Formula, Case, Theory, Remark, Number of electrons transferred from the defect to the electrode (Bader), Bader partial charge of F [e]
"interstitial F atom in a stack of amorphous HfO2 and amorphous SiO2 contacted on both sides by TiN(001) electrodes, with 1.7 additional O atoms per square nanometre", "11.1 Å from the electrode's outer plane at interface 1 (with the amorphous HfO2) and 1.1 Å from the boundary between the oxides, in the amorphous HfO2, 8.6×10¹³ per cm²", LAK, one site in one model, -0.52, -0.78